Calculated properties

- ZnTe (F-43m), vacancy of Zn, in its lowest form at each charge: HSEsol (remark: not checked against measurements) double acceptor level (-/2-) above Ev 0.42 eV, rate of change with pressure of ET − EV for the (-1/-2) level 2 meV/GPa, pressure derivative of the (-1/-2) level depth below the conduction-band minimum 100 meV/GPa
- interstitial W in amorphous Si₂N₂O, averaged over the lowest-energy site in each cell: DFT-r2SCAN (remark: not checked against measurements; a learned potential made the glass; the guest binds to a flaw of the glass in some cells) double donor level (2+/+) above Ev 0.67 eV, donor level (+/0) above Ev 1.57 eV
- Ge4Se3S (P-1), Ir on Ge's site, an ordered alloy, on the 2i site with 1 S + 2 Se neighbours at a mean 2.53 Å: r2SCAN+rVV10 with HSE06 band edges (remark: spin-orbit coupling matters here, and is left out; less sure for a partly filled d or f shell; a charge may not be stable) donor level (+/0) above Ev 0.57 eV, donor level (+/0) below Ec 0.89 eV, acceptor level (0/-) above Ev 0.72 eV, acceptor level (0/-) below Ec 0.73 eV, double acceptor level (-/2-) above Ev 1.05 eV, double acceptor level (-/2-) below Ec 0.40 eV
- polar orthorhombic HfO₂ (#29), indium-for-hafnium substitution (In_{Hf}), spin state with total moment 2 μB for defect charge +1 and 1 μB for defect charge 0: HISS (remark: the same atoms are lower as another defect; the host itself traps this carrier about as well; this method missed its lab check) donor level (+/0) above Ev 1.00 eV, donor level (+/0) below Ec 5.97 eV
- zinc-blende ZnS (#216), palladium-for-zinc substitution (Pd_{Zn}): G0W0 from r2SCAN + r2SCAN relaxation energies (remark: less sure for a partly filled d or f shell; the host's gap may be too narrow; not converged with the cell's size; not checked against measurements) double acceptor level (-/2-) above Ev 3.42 eV
- cubic CdTe, tantalum-for-cadmium substitution (Ta_{Cd}), spin state with total moment 1 μB for defect charge +2 and 2 μB for defect charge +1: DD-r2SCAN double donor level (2+/+) above Ev 0.52 eV, double donor level (2+/+) below Ec 1.28 eV
- substitutional Pt on the S site in freestanding 1T-HfS₂ monolayer: dielectric-dependent range-separated hybrid r2SCAN (remark: the same atoms are lower as another defect; no stable state was found at the charge between them; an unsure charge correction; such values missed their lab check) transition level (2+/0) above Ev 0.50 eV, transition level (2+/0) below Ec 2.56 eV, absolute (+2/0) transition level (vacuum level = 0) -7.00 eV
- zinc-blende AlAs (#216), hydrogen in an interstitial position (Hᵢ), spin state with total moment 1 μB for defect charge 0 and 0 μB for defect charge -1: DFT-r2SCAN (remark: one charge is never the lowest (negative U); this method missed its lab check) acceptor level (0/-) above Ev 0.30 eV, acceptor level (0/-) below Ec 1.51 eV
- cubic diamond (C), substitutional technetium (Tc_{C}), spin state with total moment 1 μB for defect charge 0 and 0 μB for defect charge -1: DFT-HSE06 acceptor level (0/-) above Ev 2.97 eV, acceptor level (0/-) below Ec 2.32 eV
- C on Sb's site in free-standing monolayer antimonene (buckled honeycomb): dielectric-dependent range-separated hybrid r2SCAN (remark: a charge is only barely stable; such values missed their lab check) donor level (+/0) above Ev 0.13 eV, donor level (+/0) below Ec 2.39 eV, absolute (+1/0) transition level (vacuum level = 0) -5.50 eV
- diamond cubic Si (#227), vacancy–antimony defect pair (V_{Si}–Sb_{Si}), most favourable atomic arrangement for each defect charge: DD-r2SCAN (remark: the spin is unsure) acceptor level (0/-) above Ev 0.74 eV, rate of change with pressure of ET − EV for the (0/-1) level -27 meV/GPa, pressure derivative of the (0/-1) level depth below the conduction-band minimum 10 meV/GPa
- w-AlN, palladium-for-aluminum substitution (Pd_{Al}), spin state with total moment 2 μB for defect charge +1 and 3 μB for defect charge 0: DFT-r2SCAN (remark: this method missed its lab check) donor level (+/0) above Ev 0.78 eV, donor level (+/0) below Ec 4.13 eV
- GaAl7N8 (Cm), interstitial Ag, an ordered alloy: r2SCAN with HSE06 band edges (remark: a lower state may be missing; less sure for a partly filled d or f shell; an unsure finite-size correction; the host's gap may be too narrow) double donor level (2+/+) above Ev 0.66 eV, double donor level (2+/+) below Ec 4.57 eV
- hexagonal GaN, fluorine–vacancy defect pair (Fᵢ–V_{Ga}), spin state with total moment 1 μB for defect charge +1 and 2 μB for defect charge 0: DD-r2SCAN (remark: the spin is unsure; may be a broken-symmetry spin state; the same atoms are lower as another defect) donor level (+/0) above Ev 1.40 eV, donor level (+/0) below Ec 2.29 eV
- Re_In defect in a free-standing InSe monolayer: r2SCAN+rVV10 (remark: such values missed their lab check) acceptor level (0/-) above Ev 1.99 eV, acceptor level (0/-) below Ec 0.08 eV, absolute (0/-1) transition level (vacuum level = 0) -4.28 eV
- ZnInGaO₄ (#160), chromium-for-gallium substitution (Cr_{Ga}): DD-RSH-CAM (remark: less sure for a partly filled d or f shell; the host's gap may be too wide; this method missed its lab check) double donor level (2+/+) above Ev 0.30 eV, double donor level (2+/+) below Ec 4.18 eV